First-principles data

the decomposition step of surface-bound cyclic C(CHCH3)CHCH(O)CHCHCH to cyclic C(CHCH2)CHCH(O)CHCHCH plus adsorbed H on Mo(111) was studied in RPBE//rev-vdW-DF2, where its activation barrier from the adsorbed reactant equals 0.44 eV.
cyclo[CCCCHCHCH]* → CCHCHCHCC* on Al-terminated Al3Ti(110) was studied in rev-vdW-DF2 (remark: this method missed its lab check; the saddle has no imaginary mode on a rigid slab), where its activation barrier from the adsorbed reactant equals 1.21 eV.
the reaction CO* → C* + O* on Ru(10-15) precovered with 8.9 CO per nm² (1.35 nm² cell) was studied in RPBE//rev-vdW-DF2 (remark: the layer rearranges into a higher form than its reference, and a lower one may exist; the search may have missed a lower arrangement of the layer), where its activation barrier from the adsorbed reactant equals 1.15 eV, its reverse activation barrier from the separately adsorbed products equals 1.14 eV and its energy of the transition state less that on the clean surface, both relative to the gas equals 1.09 eV.
Within RPBE//rev-vdW-DF2, the reaction CH3CHC* → CH2CHC* + H* on Co/Si-terminated CoSi(100) is found to have an activation barrier from the adsorbed reactant of 0.80 eV.
the decomposition of chemisorbed or physisorbed CH3CH2CH2 to surface-bound CH3CHCH2 and H on Al/Ir-terminated IrAl(110) was studied in RPBE//rev-vdW-DF2, where its activation barrier from the adsorbed reactant equals 0.62 eV.
Within r²SCAN+rVV10//rev-vdW-DF2, the reaction CN* → C* + N* on Al/Ni-terminated NiAl(110) (remark: the same calculation in rev-vdW-DF2 missed its lab check) is found to have an activation barrier from the adsorbed reactant of 2.04 eV.
Within rev-vdW-DF2, SiHCl(ads) → SiCl(ads) + H(ads) on the Cu(111) surface (remark: this method missed its lab check) is found to have an activation barrier from the adsorbed reactant of 0.21 eV.
the reaction cyclo[CH(CH2CH3)CH2CH2CH2CH2]* → cyclo[C(CH2CH3)CH2CH2CH2CH2]* + H* on Rh(211) was studied in r²SCAN+rVV10//rev-vdW-DF2 (remark: the same calculation in rev-vdW-DF2 missed its lab check; the slab's lower magnetic state isn't used), where its activation barrier from the adsorbed reactant equals 0.41 eV and its energy of the transition state relative to the gas-phase reactant equals -0.81 eV.
Within optB88-vdW//rev-vdW-DF2, the decomposition of chemisorbed or physisorbed CH3CH(CH3)NCHCHN to surface-bound CH3CH(CH3)NCHCH and N on Ni/Si-terminated NiSi(111) (remark: the same calculation in rev-vdW-DF2 missed its lab check) is found to have an activation barrier from the adsorbed reactant of 1.09 eV.
Within rev-vdW-DF2, SiHCl2(ads) → SiHCl(ads) + Cl(ads) on the Ni(111) surface (remark: this method missed its lab check) is found to have an activation barrier from the adsorbed reactant of 0.03 eV.
Within r²SCAN+rVV10//rev-vdW-DF2, Mo(NH3)F4(ad) → Mo(NH3)F3(ad) + F(ad) on β-Mo2N(001) (Mo/N-terminated) (remark: the same calculation in rev-vdW-DF2 missed its lab check; may include the slab's own magnetism) is found to have an activation barrier from the adsorbed reactant of 1.44 eV.
Within rev-vdW-DF2, the reaction Ru(acac)2(CO)2* → Ru(acac)(CO)2* + acac* on Al-terminated RuAl(100) (acac: acetylacetonate) (remark: this method missed its lab check) is found to have an activation barrier from the adsorbed reactant of 0.48 eV and an energy of the transition state relative to the gas-phase reactant of -3.59 eV.
Within RPBE//rev-vdW-DF2, splitting of chemisorbed MoOI4 into adsorbed MoOI3 and an iodine adatom on Si-terminated MoSi2(112) with the tetragonal structure (remark: the surface itself rearranges) is found to have an activation barrier from the adsorbed reactant of 0.25 eV.
Within RPBE//rev-vdW-DF2, the dissociation of adsorbed SiH2CH3 into adsorbed SiHCH3 and adsorbed H on the Si-terminated (021) surface of C49-TiSi2 (indexed with a < c < b) is found to have an activation barrier from the adsorbed reactant of 0.46 eV.
splitting of chemisorbed SiI2 into adsorbed SiI and an iodine adatom on Si-terminated WSi2(112) with the tetragonal structure was studied in optB88-vdW//rev-vdW-DF2 (remark: the same calculation in rev-vdW-DF2 missed its lab check; a pose with a barely broken bond is lower; the saddle is mainly another motion than the bond's breaking), where its activation barrier from the adsorbed reactant equals 0.07 eV.
breakdown of SiCl(CH3)2 already adsorbed on iridium (111) into SiClCH3* and CH3* was studied in r²SCAN+rVV10//rev-vdW-DF2 (remark: the same calculation in rev-vdW-DF2 missed its lab check), where its activation barrier from the adsorbed reactant equals 0.43 eV.